Calculated properties

an isolated pair of neutral Ni and Rh atoms, lowest electronic state found, spin-unrestricted by scalar-relativistic CCSD(T) (remark: unlike r2SCAN's) -> number of spin-up minus spin-down electrons with the atoms 1.2 Å apart 3
two-atom system of uncharged Fe and Sb in free space, lowest electronic state found, spin-unrestricted by scalar-relativistic Hartree-Fock (remark: unlike r2SCAN's) -> number of spin-up minus spin-down electrons with the atoms 1 Å apart 1, number of spin-up minus spin-down electrons with the atoms 1.2 Å apart 5, number of spin-up minus spin-down electrons with the atoms 1.3 Å apart 5, number of spin-up minus spin-down electrons with the atoms 1.4 Å apart 5, number of spin-up minus spin-down electrons with the atoms 1.5 Å apart 5, number of spin-up minus spin-down electrons with the atoms 1.6 Å apart 5
an isolated pair of neutral Ne and Ru atoms, lowest electronic state found, spin-unrestricted by scalar-relativistic MP2 (remark: unlike r2SCAN's) -> number of spin-up minus spin-down electrons with the atoms 0.25 Å apart 0.00, number of spin-up minus spin-down electrons with the atoms 0.3 Å apart 0.00
two-atom system of uncharged Li and Cs in free space, lowest electronic state found, spin-unrestricted by scalar-relativistic LDA (remark: unlike r2SCAN's) -> number of spin-up minus spin-down electrons with the atoms 0.1 Å apart 2, number of spin-up minus spin-down electrons with the atoms 0.9 Å apart 0.00, number of spin-up minus spin-down electrons with the atoms 1 Å apart 0.00, number of spin-up minus spin-down electrons with the atoms 1.1 Å apart 0.00, number of spin-up minus spin-down electrons with the atoms 1.2 Å apart 0.00, number of spin-up minus spin-down electrons with the atoms 1.3 Å apart 0.00
Mn + Mn system (two neutral atoms in free space), lowest electronic state found, spin-unrestricted by scalar-relativistic r²SCAN -> number of spin-up minus spin-down electrons with the atoms 0.8 Å apart 2, number of spin-up minus spin-down electrons with the atoms 0.9 Å apart 2, number of spin-up minus spin-down electrons with the atoms 1 Å apart 2, number of spin-up minus spin-down electrons with the atoms 1.1 Å apart 2, number of spin-up minus spin-down electrons with the atoms 1.2 Å apart 2, number of spin-up minus spin-down electrons with the atoms 1.3 Å apart 2
two-atom system of uncharged Rb and Cs in free space, lowest electronic state found, spin-unrestricted by scalar-relativistic r²SCAN -> number of spin-up minus spin-down electrons with the atoms 0.35 Å apart 2, number of spin-up minus spin-down electrons with the atoms 0.4 Å apart 2, number of spin-up minus spin-down electrons with the atoms 0.45 Å apart 0.00, number of spin-up minus spin-down electrons with the atoms 0.5 Å apart 2, number of spin-up minus spin-down electrons with the atoms 0.7 Å apart 0.00, number of spin-up minus spin-down electrons with the atoms 0.8 Å apart 0.00
two-atom system of uncharged Ba and Au in free space, lowest electronic state found, spin-unrestricted by scalar-relativistic MP2 (remark: unlike r2SCAN's) -> number of spin-up minus spin-down electrons with the atoms 0.45 Å apart 1
an isolated pair of neutral Be and Bi atoms, lowest electronic state found, spin-unrestricted by scalar-relativistic r²SCAN -> number of spin-up minus spin-down electrons with the atoms 0.45 Å apart 1, number of spin-up minus spin-down electrons with the atoms 0.5 Å apart 1, number of spin-up minus spin-down electrons with the atoms 0.6 Å apart 1, number of spin-up minus spin-down electrons with the atoms 0.7 Å apart 1, number of spin-up minus spin-down electrons with the atoms 0.8 Å apart 1, number of spin-up minus spin-down electrons with the atoms 0.9 Å apart 1
two-atom system of uncharged B and Re in free space, lowest electronic state found, spin-unrestricted by scalar-relativistic Hartree-Fock (remark: unlike r2SCAN's) -> number of spin-up minus spin-down electrons with the atoms 0.7 Å apart 2, number of spin-up minus spin-down electrons with the atoms 0.8 Å apart 2, number of spin-up minus spin-down electrons with the atoms 1 Å apart 4, number of spin-up minus spin-down electrons with the atoms 1.1 Å apart 4, number of spin-up minus spin-down electrons with the atoms 1.6 Å apart 4
an isolated pair of neutral Cl and Ni atoms, lowest electronic state found, spin-unrestricted by scalar-relativistic r²SCAN -> number of spin-up minus spin-down electrons with the atoms 0.2 Å apart 1, number of spin-up minus spin-down electrons with the atoms 0.25 Å apart 1, number of spin-up minus spin-down electrons with the atoms 0.3 Å apart 3, number of spin-up minus spin-down electrons with the atoms 0.35 Å apart 1, number of spin-up minus spin-down electrons with the atoms 0.4 Å apart 1, number of spin-up minus spin-down electrons with the atoms 0.45 Å apart 1
two-atom system of uncharged Si and Au in free space, lowest electronic state found, spin-unrestricted by scalar-relativistic r²SCAN -> number of spin-up minus spin-down electrons with the atoms 0.6 Å apart 1, number of spin-up minus spin-down electrons with the atoms 0.7 Å apart 1, number of spin-up minus spin-down electrons with the atoms 0.8 Å apart 1, number of spin-up minus spin-down electrons with the atoms 0.9 Å apart 3, number of spin-up minus spin-down electrons with the atoms 1 Å apart 3, number of spin-up minus spin-down electrons with the atoms 1.1 Å apart 3
two-atom system of uncharged Ne and Sr in free space, lowest electronic state found, spin-unrestricted by scalar-relativistic Hartree-Fock (remark: unlike r2SCAN's) -> number of spin-up minus spin-down electrons with the atoms 0.9 Å apart 2